Simulation summary

When 3C-AlN is calculated with G0W0 with the Bethe-Salpeter equation (from r²SCAN), the lowest direct exciton energy (G0W0+BSE) is 6.08 eV and the theoretical excitonic binding energy entering the optical bandgap is 0.22 eV. We ran G0W0 with the Bethe-Salpeter equation (from r²SCAN) on calcio-olivine (Ca2SiO4) and found that its lowest direct exciton energy (G0W0+BSE) is 6.52 eV and its theoretical excitonic binding energy entering the optical bandgap is 0.85 eV. We ran G0W0 with the Bethe-Salpeter equation (from r²SCAN) on Li2CaSiO4 (I-42m) and found that its lowest direct exciton energy (G0W0+BSE) is 8.27 eV and its theoretical excitonic binding energy entering the optical bandgap is 0.82 eV. When InScS3 (No. 36) is calculated with G0W0 with the Bethe-Salpeter equation (from r²SCAN), the lowest direct exciton energy (G0W0+BSE) is 3.16 eV and the theoretical excitonic binding energy entering the optical bandgap is 0.26 eV. When α-Hf2O9P2 (No. 12) is calculated with G0W0 with the Bethe-Salpeter equation (from r²SCAN), the lowest direct exciton energy (G0W0+BSE) is 6.90 eV and the theoretical excitonic binding energy entering the optical bandgap is 1.34 eV.